Simulation summary

crystal	symmetry	system	functional	result
ruthenium(III) iodide	P-31m	Sn on the Ru site (Sn(Ru)), on 1 of 6 sublattice sites	rVV10	DOS near EF (about ±0.4 eV) 0.954 states/eV per atom; spin polarization near EF -25.43 %; total spin magnetic moment of the cell 3.625 Bohr magnetons; maximum site-projected spin moment 0.603 Bohr magnetons
AsCu3S4	I-42m	-	hybrid DFT (HSE06)	DOS near EF (about ±0.4 eV) 0.017 states/eV per atom